Crystal	Space group	System	Functional	Result
Mo6PtAl	Pm-3	+1% uniaxial strain along [001]	DFT (PBEsol)	energy relative to the unstrained cell 1.981 meV/atom; uniaxial stress, positive in tension 4.362 GPa
RbBiO3	No. 221	-	DFT (PBEsol)	bulk modulus 93 GPa